Relaxed structures from a DFT study of Mo(CO)5 adsorbed on Mo/Si-terminated tetragonal MoSi2(110)

They can include metastable forms and reference structures, such as a clean host or a free molecule. Learned potentials proposed many of the starting structures, and made any amorphous part.

A slab (C5Mo37O5Si72), relaxed in rev-vdW-DF2 with the first 54 atoms held:
119
Lattice="13.6297 0 0 -6.8034 11.8102 0 0 0 25" pbc="T T F"
Si 3.422 0.648 6
Si 7.966 0.648 6
Si 12.509 0.648 6
Mo 1.138 1.968 6
Mo 5.681 1.968 6
Mo 10.224 1.968 6
Si -1.147 3.289 6
Si 3.396 3.289 6
Si 7.94 3.289 6
Si 1.154 4.585 6
Si 5.698 4.585 6
Si 10.241 4.585 6
Mo -1.13 5.905 6
Mo 3.413 5.905 6
Mo 7.956 5.905 6
Si -3.415 7.226 6
Si 1.129 7.226 6
Si 5.672 7.226 6
Si -1.113 8.521 6
Si 3.43 8.521 6
Si 7.973 8.521 6
Mo -3.398 9.842 6
Mo 1.145 9.842 6
Mo 5.689 9.842 6
Si -5.683 11.162 6
Si -1.139 11.162 6
Si 3.404 11.162 6
Mo 0 0 8.274
Mo 4.543 0 8.274
Mo 9.086 0 8.274
Si 2.259 1.321 8.274
Si 6.802 1.321 8.274
Si 11.345 1.321 8.274
Si 0.017 2.616 8.274
Si 4.56 2.616 8.274
Si 9.103 2.616 8.274
Mo -2.268 3.937 8.274
Mo 2.275 3.937 8.274
Mo 6.819 3.937 8.274
Si -0.009 5.257 8.274
Si 4.534 5.257 8.274
Si 9.077 5.257 8.274
Si -2.251 6.553 8.274
Si 2.292 6.553 8.274
Si 6.835 6.553 8.274
Mo -4.536 7.873 8.274
Mo 0.008 7.873 8.274
Mo 4.551 7.873 8.274
Si -2.277 9.194 8.274
Si 2.266 9.194 8.274
Si 6.809 9.194 8.274
Si -4.519 10.49 8.274
Si 0.024 10.49 8.274
Si 4.568 10.49 8.274
Mo 1.148 1.97 10.514
Mo 5.682 1.967 10.508
Mo 10.233 1.987 10.544
Si 10.226 4.596 10.543
Mo -1.126 5.911 10.547
Mo 3.409 5.906 10.538
Mo 7.954 5.902 10.523
Si 1.13 7.223 10.525
Mo -3.404 9.846 10.511
Mo 1.129 9.822 10.539
Mo 5.685 9.829 10.531
Si 3.423 0.647 10.565
Si 7.968 0.648 10.565
Si 12.507 0.645 10.574
Si -1.136 3.278 10.558
Si 3.401 3.285 10.568
Si 7.944 3.282 10.582
Si 1.169 4.567 10.555
Si 5.706 4.578 10.558
Si -3.427 7.232 10.564
Si 5.677 7.226 10.58
Si -1.133 8.526 10.565
Si 3.435 8.531 10.581
Si 7.966 8.524 10.57
Si -5.686 11.161 10.561
Si -1.14 11.163 10.569
Si 3.404 11.165 10.57
Mo 0.002 0 12.711
Mo 4.548 0.004 12.715
Mo 6.809 3.921 12.722
Si 0.022 5.243 12.736
Mo 9.087 7.879 12.715
Mo 2.279 11.808 12.711
Si 2.254 1.325 12.811
Si 6.793 1.342 12.812
Si 0.042 2.563 12.816
Si 4.569 2.589 12.806
Mo 2.249 3.928 12.76
Mo -2.22 3.962 12.788
Si 4.559 5.2 12.771
Si 6.855 6.547 12.836
Si -2.291 6.588 12.821
Si 2.303 6.636 12.776
Mo -0.027 7.869 12.82
Mo 4.543 7.865 12.771
Si -2.325 9.234 12.822
Si 2.235 9.254 12.831
Si -4.52 10.479 12.814
Si 0.044 10.513 12.835
Si 4.605 10.478 12.837
Si 11.311 1.329 12.872
Si 9.148 2.593 12.889
Si 9.038 5.265 12.856
Si 6.792 9.218 12.852
C -1.455 4.417 14.555
C -0.33 8.263 14.789
Mo 1.334 5.831 14.974
C 2.985 6.82 14.984
O 4.012 7.445 15.088
O -0.787 4.727 15.502
C 2.353 4.276 15.632
O -0.682 8.705 15.812
O 3.001 3.399 16.046
C 1.135 6.606 16.839
O 1.103 7.058 17.897
